Calculated properties

Task: estimate the PBEsol at r2SCAN's lattice result for the Fᵢ-Sc_Si associate in 4H-CSi (4H polytype, charge state -2, point group Cs).
Answer: mean F–Si distance (defect F to 2 Si neighbours) 1.913 Å